tetragonal K4WO5 (I4) by r2SCAN -> average volume per atom 18 A^3/atom
cubic Ho4PtTl (F-43m) by r2SCAN -> mean formation energy of a set of vacancies 1.41 eV
tetragonal NiZnAs(001) surface (P4/nmm), nonmagnetic calculation by r2SCAN -> E_vac − E_F 4.5 eV
rhombohedral CsSc16Hf6Te36 (R3) by r²SCAN+rVV10 -> mass per unit volume 5.97 g/cc, signed distance to the hull of all other phases (positive above) 49 meV per atom, atomization energy per atom 4.63 eV per atom, N(E_F) 0.15 per eV per atom
Ru3GaGe2 (P-3m1) by r2SCAN -> formation enthalpy -0.3 eV per atom
hexagonal HgWSe2 (P6_3/mmc) by r²SCAN+rVV10 -> formation enthalpy -0.4 eV per atom
orthorhombic Li3PSe4(120) surface (Pmn2_1) by r2SCAN -> specific surface energy 0.2 J m⁻²
hexagonal Mo4Ga2C3 (P-6m2) by r2SCAN -> formation enthalpy -0.1 eV per atom